DFT results

mBEEF gives S incorporated on the N sublattice (next to 3 Ta and 3 Ti) in titanium tantalum aluminum nitride Ti<sub>3</sub>TaAl<sub>2</sub>N<sub>2</sub> (P3m1) (on 1 of 8 sublattice sites) an average DOS within approximately ±0.4 eV of the Fermi level of 0.448 states/eV per atom.
HSE06 gives a neutral La-site vacancy (site 2 of 2) in La<sub>6</sub>NSe<sub>3</sub>S<sub>2</sub> (C2/m) (36-atom host supercell) an average DOS within approximately ±0.4 eV of the Fermi level of 0.314 states/eV per atom.
LDA gives ordered TaW<sub>0.25</sub>Mo<sub>0.75</sub> (Pmmm) an average DOS within approximately ±0.4 eV of the Fermi level of 0.772 states/eV per atom.
SCAN predicts that Na incorporated on the Ta sublattice (12-fold site) in tantalum boride Ta<sub>3</sub>B<sub>2</sub> (P4/mbm) (on 1 of 18 sublattice sites) has an average DOS within approximately ±0.4 eV of the Fermi level of 0.303 states/eV per atom.
optB86b-vdW predicts that HfZrSe2Te2 (P3m1) has an average DOS within approximately ±0.4 eV of the Fermi level of 0.257 states/eV per atom.
PBEsol predicts that MgSc<sub>2</sub>CSb (P4/mmm) has an average DOS within approximately ±0.4 eV of the Fermi level of 0.465 states/eV per atom.
PBEsol predicts that Lu incorporated on the Sc sublattice in Sc-Zn-Al compound Sc<sub>2</sub>ZnAl<sub>3</sub> (R-3m) (on 1 of 8 sublattice sites) has an average DOS within approximately ±0.4 eV of the Fermi level of 0.673 states/eV per atom.
PBEsol predicts that Zr incorporated on the Ga sublattice in MAX-phase V<sub>2</sub>GaC (on 1 of 8 sublattice sites) has an average DOS within approximately ±0.4 eV of the Fermi level of 0.589 states/eV per atom.
HSE12s predicts that a neutral H interstitial in Ti3ZnN (P63/mmc) (30-atom cell) has an average DOS within approximately ±0.4 eV of the Fermi level of 0.271 states/eV per atom.
r2SCAN gives In incorporated on the Ag sublattice in Ag-Cu compound AgCu<sub>8</sub> (I4/mmm) (on 1 of 5 sublattice sites) an average DOS within approximately ±0.4 eV of the Fermi level of 0.284 states/eV per atom.
WC predicts that S incorporated on the N sublattice (next to 1 Ta and 5 Zr) in zirconium tantalum nitride Zr<sub>5</sub>TaN<sub>6</sub> (Pm) (on 1 of 12 sublattice sites) has an average DOS within approximately ±0.4 eV of the Fermi level of 0.351 states/eV per atom.
SCAN predicts that Cu<sub>6</sub>BiAsS<sub>8</sub> (F-43m) has an average DOS within approximately ±0.4 eV of the Fermi level of 0.486 states/eV per atom.
LDA gives a neutral Ga vacancy (next to 4 Ga, 6 Ti and 2 V) in Ti5VGa6 (Immm) (36-atom cell) an average DOS within approximately ±0.4 eV of the Fermi level of 0.758 states/eV per atom.
PBEsol predicts that the cadmium tin selenide CdSn<sub>3</sub>Se<sub>4</sub> (P4/mmm) has an average DOS within approximately ±0.4 eV of the Fermi level of 0.149 states/eV per atom.
r²SCAN+SOC gives a neutral vanadium-site vacancy (site 1 of 4) in Zr-Ta-V compound ZrTa<sub>3</sub>V<sub>8</sub> (P3m1) (36-atom host supercell) an average DOS within approximately ±0.4 eV of the Fermi level of 1.179 states/eV per atom.
HSE06 predicts that Pb substituting for As (site 2 of 2) in Cs2Mo3As3 (P-6m2) (1 in 12) has an average DOS within approximately ±0.4 eV of the Fermi level of 0.334 states/eV per atom.